Calculated properties

| Compound | Space group | System | Method | Remark | Substitutional energy [eV] |
|---|---|---|---|---|---|
| Mg3Sc12Zr | P4/mmm, #123 | Hf atom occupying a Sc lattice site (site 2 of 5), 1 of 24 replaced | r²SCAN+SOC | doubtful: it includes the strain energy of another functional's geometry | 0.00 |
| GaAl3N2P2 | P3m1, #156 | B atom occupying a Ga lattice site, 1 of 4 replaced | r²SCAN | - | -0.61 |
| Sn2OF5 | C2/m | N substituting for O, 1 in 4 | r²SCAN+rVV10 | doubtful: it includes the strain energy of another functional's geometry | 4.55 |
| RuRhPt2Al4 | P4mm, #99 | Mn atom occupying a Ru lattice site, 1 of 4 replaced | r²SCAN | - | 1.44 |
| In4Ga2N3As3 | P3m1, #156 | Mg atom occupying an In lattice site (site 4 of 4), 1 of 16 replaced | GGA-PBEsol | - | -1.25 |
| CaF2-type nickel disilicide | - | Ti atom occupying a Si lattice site, 1 of 16 replaced | OFR2 | - | -0.55 |
| spinel ZnV2O4 | - | Cu atom occupying a vanadium lattice site, 1 of 8 replaced | GGA-PBEsol | not the ground state | 2.95 |
| Cd4Zn2STe5 | Cm | P substituting for Te (site 1 of 5), 1 in 15 | GGA-PBEsol | - | 1.26 |
| ZrIBr2 | Amm2, #38 | Cl atom occupying an I lattice site, 1 of 8 replaced | rVV10 | - | -0.83 |
| Ti4VC2N3 | R3m, #160 | S atom occupying a N lattice site (site 3 of 3), 1 of 12 replaced | GGA-PBEsol | - | 1.76 |
| Zr3SSe3Te2 | P3m1, #156 | Nb atom occupying a Zr lattice site (site 3 of 3), 1 of 12 replaced | optB88-vdW | doubtful: it includes the strain energy of another functional's geometry | 2.37 |
| ZnN6 | P1, #1 | P atom occupying a N lattice site (site 5 of 8), 1 of 24 replaced | LDA | doubtful: it includes the strain energy of another functional's geometry | 1.12 |